Calculated properties

We ran HSE06 + SOC on conduction electrons in trigonal copper gallium telluride (space group P3m1, No. 156) and found that its Seebeck coefficient α for a doping density of 1e+18/cm³ at 900 K is -56 μV/K, its Seebeck coefficient α for a doping density of 1e+19/cm³ at 900 K is -62 μV/K, its Seebeck coefficient α for a doping density of 1e+20/cm³ at 900 K is -109 μV/K and its Seebeck coefficient α for a doping density of 1e+21/cm³ at 900 K is -110 μV/K.
We ran r²SCAN with HSE06 band edges on Mn on Sc's site in B-type Sc2O3 (space group C2/m) (site 4i at 0.47 0 0.18, in the growth that favours it most) (remark: further charges may be stable) and found that its E$_{f}$(q = 0, E$_{F}$ = E$_{VBM}$) is 0.49 eV.
When holes in trigonal SbTe (space group P$\bar{3}$m1, No. 164) is calculated with HSE06 + SOC, the Seebeck coefficient α for a doping density of 1e+21/cm³ at 300 K is 5 μV/K.
We ran r²SCAN + SOC on trigonal GST (remark: The undoped crystal's own electrons and holes change the coefficient by 10 μV/K or more up to 10¹⁹ per cm³ at 300 K, up to 10²⁰ at 600 K and up to 10²⁰ at 900 K, and the second set's often at heavier doping and lower temperature too. Those values, of which some even have their sign reversed, hang on the gap, and on giving electrons and holes the same relaxation time. r2SCAN usually makes a gap too narrow) and found that its intrinsic S at 600 K is 14 μV/K and its intrinsic S at 900 K is -9 μV/K.
We ran r²SCAN + SOC on MnFe2GaN (space group C2/m) and found that its orbital moment μ$_{L}$ of Mn for spins parallel to [1 0 −0.57] is 0.017 μB, its orbital moment μ$_{L}$ of Fe for spins parallel to [1 0 −0.57] is 0.058 μB, its orbital moment μ$_{L}$ of Ga for spins parallel to [1 0 −0.57] is -0.004 μB, its m$_{orb}$(Mn) for M ∥ b is 0.015 μB, its m$_{orb}$(Fe) for M ∥ b is 0.059 μB and its m$_{orb}$(Ga) for M ∥ b is 0.002 μB.
When the ML WSe$_{2}$/amorphous Al$_{0.7}$Ga$_{0.3}$O$_{1.5}$ interface is calculated with DFT-r2SCAN (remark: a learned potential made the glass; this method failed its lab check), the ρ (insulator) is 3.604 g/cm3 and the ion-clamped dielectric constant of the insulator is 2.867.
When the O$_\text{Se}$ defect in cadmoselite (cadmium selenide) (in the growth that favours it most) is calculated with r²SCAN+rVV10 with HSE06 band edges, the E$_{f}$(q = 0, E$_{F}$ = E$_{VBM}$) is 0.79 eV.
When tetragonal ZnPt$_{9}$Ni$_{2}$ (space group P4/mmm, No. 123) is calculated with r²SCAN + SOC, the m$_{L}$(Ni) with spins along the c direction is 0.022 μB and the Ni orbital moment for magnetization along the a axis is 0.024 μB.